{"compound": "V_O defect in amorphous InGaZnO4 with a low density of 5.24 g/cm³", "system": "168-atom sample no. 1, Fermi level at the conduction band minimum, against ½O2", "method": "DD-PBE0", "remark": "a learned potential made the glass; not checked against measurements; corrected for the glass's own relaxation", "E_f + Em (lowest formation energy, long-range migration barrier), q = +2 [eV]": 5.29}